Calculated properties

Calculations on the La-Rh-Sn compound La5RhSn2 (Pbam, No. 55) with r²SCAN yield a ΔH_f of -0.81 eV atom⁻¹.
Calculations on the gold indium gallium telluride Au2InGaTe4 (I-4, No. 82) with r²SCAN+rVV10 yield a ΔH_f of -0.23 eV atom⁻¹.
With r²SCAN, we obtain for hexagonal erbium trihydride a ΔH_f of -0.73 eV atom⁻¹.
Calculations on Pd2Cu5Ag2 (C2/m) with r²SCAN yield a ΔH_f of -0.02 eV atom⁻¹.
With r²SCAN, we obtain for the strontium calcium tungsten nitride Sr2CaWN4 (Pmn21, No. 31) a ΔH_f of -1.16 eV atom⁻¹.
Calculations on C9H3Cl4NO2 (P212121, No. 19) with r²SCAN+rVV10 yield a ΔH_f of -0.17 eV atom⁻¹.
With r²SCAN, we obtain for BCuNY (P4/nmm, No. 129) a ΔH_f of -1.02 eV atom⁻¹.
Calculations on the actinium molybdenum oxide Ac5Mo2O12 (C2/m, No. 12) with r²SCAN+U yield a ΔH_f of -3.23 eV atom⁻¹.
With r²SCAN+U, we obtain for CeCs2Ge2O6 (R-3m, No. 166) a ΔH_f of -2.37 eV atom⁻¹.
Calculations on C17H15BrF3NO3 (P21, No. 4) with r²SCAN+rVV10 yield a ΔH_f of -0.28 eV atom⁻¹.
With r²SCAN+rVV10, we obtain for Cs2Te (caesium telluride) (Pnma, No. 62) a ΔH_f of -1.26 eV atom⁻¹. Experiment gives Cs2Te (Pnma) a formation enthalpy of -361.42 kJ/mol, or -1.2486 eV/atom (solution calorimetry).
Calculations on CrNi5Al6 (Cmmm) with r²SCAN yield a ΔH_f of -0.55 eV atom⁻¹.